Co2CsSe2 [I4/mmm], Zn-for-Co substitution (Zn_Co), 25% Zn; PBEsol+DMFT; largest lasting moment of a d shell in the paramagnet: 1.936 μB; largest instantaneous moment of a d shell: 2.046 μB
Al2Co3Cu [P4mm], (110)-oriented surface, 3.9 Å film; PBEsol+DMFT; largest lasting moment of a d shell in the paramagnet: 0.938 μB; largest instantaneous moment of a d shell: 1.589 μB; mass enhancement of the quasiparticles: 2.466
Fe2Co3 [R-3m]; PBEsol+DMFT (remark: not the ground state); largest lasting moment of a d shell in the paramagnet: 1.050 μB; largest instantaneous moment of a d shell: 2.079 μB; mass enhancement of the quasiparticles: 2.135
iron trigallide [P4_2/mnm], Ir-for-Fe substitution (Ir_Fe), 1 in 8; PBEsol+DMFT; largest lasting moment of a d shell in the paramagnet: 0.246 μB; largest instantaneous moment of a d shell: 1.659 μB
CaGe2PdPt [I-4m2], neutral Ca monovacancy (V_Ca), 25-atom cell; PBEsol+DMFT; largest lasting moment of a d shell in the paramagnet: 0.014 μB; largest instantaneous moment of a d shell: 0.715 μB
gamma-titanium aluminide [P4/mmm], Fe-for-Al substitution (Fe_Al), 25% Fe; PBEsol+DMFT; largest lasting moment of a d shell in the paramagnet: 1.237 μB; largest instantaneous moment of a d shell: 2.124 μB
MnNi3 [I4/mmm], (100)-oriented surface, 5.2 Å film; PBEsol+DMFT (remark: not the ground state); largest lasting moment of a d shell in the paramagnet: 3.866 μB; largest instantaneous moment of a d shell: 3.956 μB
GaGeMn2 [I4mm], (100)-oriented surface, 5.4 Å film; PBEsol+DMFT; largest lasting moment of a d shell in the paramagnet: 3.051 μB; largest instantaneous moment of a d shell: 3.335 μB